formula	symmetry	method	static dielectric constant
Na3BO3	Cmc2_1	DFT-PBEsol	8.0
SiAsCl	Pmn2_1	r2SCAN+rVV10	6.8